First-principles data

Al2MgPt4Y, (11-20)-cut slab, roughly 9 angstroms thick, using the ordered phase's crystallographic axes, outermost magnesium atoms replaced by zinc
functional: DFT-r2SCAN
work function: 4.6 eV